Q: What does r²SCAN give for the (110) surface of orthorhombic tridymite (SiO2) (C2221) (4.4 Å film)?
A: The E_vac − E_VBM is 8.75 eV.
In experiments on SiO2 (amorphous), the ionisation energy is 9.4 eV.

Task: estimate the PBE result for hexagonal TaCrC2(11-20) (P-6m2) (5.4 Å slab) (remark: doubtful).
Answer: mean nearest-neighbour distance 2.005 Å, height difference between the highest and lowest nuclei in the film 3.975 Å and minimum atomic pair distance r_min 1.979 Å

Q: What does r2SCAN+rVV10 give for monoclinic SnGeSb2Te5(010) (Cm) (9.2 Å slab)?
A: The electron work function is 4.69 eV.

Task: estimate the PBEsol result for the (100) surface of KNi2Se2 (I4/mmm) (3.9 Å film).
Answer: electron work function 4.42 eV